First-principles data

r2SCAN run on rhombohedral Mg4InGa2 (space group R-3m) finished: V_zz(In) = 1.54 ×10²¹ V/m², indium electric field gradient (EFG) asymmetry parameter = 0.00, absolute value of the nuclear quadrupole coupling constant of indium = 28.8 MHz, position of the highest-frequency peak in the indium NQR spectrum = 4.79 MHz, V_zz(Ga) = 1.10 ×10²¹ V/m², gallium electric field gradient (EFG) asymmetry parameter = 0.00
r²SCAN+U run on triclinic NaV3O6 (space group P-1) finished: V_zz(Na) = -1.65 ×10²¹ V/m², sodium electric field gradient (EFG) asymmetry parameter = 0.11, absolute value of the nuclear quadrupole coupling constant of sodium = 4.15 MHz, position of the highest-frequency peak in the sodium NQR spectrum = 2.08 MHz
r2SCAN run on monoclinic MgZn3O4 (space group Cm) finished: V_zz(Mg) = 0.43 ×10²¹ V/m², magnesium electric field gradient (EFG) asymmetry parameter = 0.56, absolute value of the nuclear quadrupole coupling constant of magnesium = 2.09 MHz, position of the highest-frequency peak in the magnesium NQR spectrum = 0.595 MHz
r²SCAN+rVV10 run on trigonal Mg3Bi2 finished: V_zz(Bi) = 11.0 ×10²¹ V/m², bismuth electric field gradient (EFG) asymmetry parameter = 0.00, absolute value of the nuclear quadrupole coupling constant of bismuth = 113 MHz, position of the highest-frequency peak in the bismuth NQR spectrum = 18.8 MHz